Calculated properties

* monoclinic Sn16In31WS16 in P2: HSE06 calculated bandgap energy 0.00 eV